Crystal & Symmetry & Case & Method & Remark & Principal ¹H hyperfine value (smallest in size) [MHz] & Principal ¹H hyperfine value (middle in size) [MHz] & Principal ¹H hyperfine value (largest in size) [MHz] \\
\hline
wurtzite AlN & P6$_{3}$mc, no. 186 & aluminum-site titanium complexed with hydrogen at an interstitial site ($\mathrm{Ti_{Al}}$–$\mathrm{H_{i}}$), charge -1, spin 1/2, about Cs symmetry, nucleus: H with 1 Ti at 1.73 Å and 2 Al at 1.79 Å, part of the defect, 1.73 Å from the atom with the most spin & HSE06 & - & 2.41 & -30.5 & -39.8 \\
rutile TiO$_{2}$ & P4$_{2}$/mnm, no. 136 & titanium-site magnesium complexed with hydrogen at an interstitial site ($\mathrm{Mg_{Ti}}$–$\mathrm{H_{i}}$), charge 0, spin 1/2, about C1 symmetry, nucleus: H with 1 O at 0.98 Å and 1 Ti at 2.37 Å, part of the defect, 3.3 Å from the atom with the most spin & HSE06 & this charge is never the stable one & -1.77 & -1.86 & 3.79 \\